| Compound | Space group | Theory | Result |
|---|---|---|---|
| monoclinic CoCaRbCl5 | C2/c | r2SCAN+U+rVV10 | other spins edge below the valence band top 0.18 eV; other spins edge above the conduction band bottom 1.57 eV |
| orthorhombic Sn2InPt3Ce3 | Amm2 | r2SCAN meta-GGA | states at Fermi level with spin-orbit coupling 0.99 per eV per atom |